First-principles data

Calculations on monoclinic ordered BeCu2Sn0.5Ge0.5S4 (No. 5) with MS2 (remark: doubtful: it includes the strain energy of another functional's geometry) yield a BeCu2GeS4–BeCu2SnS4 mixing energy (I-4 endmembers as reference) of 4.298 meV atom⁻¹.